Calculated properties

A Na-on-Ga substitution in alpha-GaN (charge 0, spin 1, about Cs symmetry, nucleus: N with 3 Ga at 1.94 to 1.96 Å and 1 Na at 2.25 Å, with the most spin, mean of 2 alike) was studied in DFT-HSE06, where its principal ¹⁴N hyperfine value (smallest in size) equals -4.92 MHz, its principal ¹⁴N hyperfine value (middle in size) equals -5.04 MHz, its principal ¹⁴N hyperfine value (largest in size) equals 49.7 MHz and its core-polarization part of the isotropic ¹⁴N hyperfine coupling equals -18.6 MHz. Within DFT-HSE06, a B–vacancy defect pair (B_Si–V_N) in beta-Si₃N₄ (charge -1, spin 1/2, on the N site with 3 Si at a mean 1.73 Å, about Cs symmetry, nucleus: N with 3 Si at 1.71 to 1.81 Å, 1.81 Å from the atom with the most spin, mean of 2 alike) (remark: this charge is never the stable one) is found to have a principal ¹⁴N hyperfine value (smallest in size) of 8.46 MHz, a principal ¹⁴N hyperfine value (middle in size) of 8.74 MHz, a principal ¹⁴N hyperfine value (largest in size) of 10.3 MHz and a core-polarization part of the isotropic ¹⁴N hyperfine coupling of -0.10 MHz. Within DFT-HSE06, a vacancy–H defect pair (V_N–Hᵢ) in wurtzite AlN (charge +1, spin 1/2, about C1 symmetry, nucleus: N with 4 Al at 1.85 to 1.90 Å, 1.85 Å from the atom with the most spin, mean of 2 alike) (remark: this charge is never the stable one) is found to have a principal ¹⁴N hyperfine value (smallest in size) of 12.4 MHz, a principal ¹⁴N hyperfine value (middle in size) of 12.5 MHz, a principal ¹⁴N hyperfine value (largest in size) of 18.2 MHz and a core-polarization part of the isotropic ¹⁴N hyperfine coupling of -1.57 MHz. Within DFT-HSE06, a B-on-Si substitution in Si₂N₂O (space group Cmc2₁, #36) (charge 0, spin 1/2, about C1 symmetry, nucleus: N with 1 B at 1.70 Å and 2 Si at 1.79 to 1.81 Å, with the most spin) is found to have a principal ¹⁴N hyperfine value (smallest in size) of -7.96 MHz, a principal ¹⁴N hyperfine value (middle in size) of -8.14 MHz, a principal ¹⁴N hyperfine value (largest in size) of 106 MHz and a core-polarization part of the isotropic ¹⁴N hyperfine coupling of -37.9 MHz.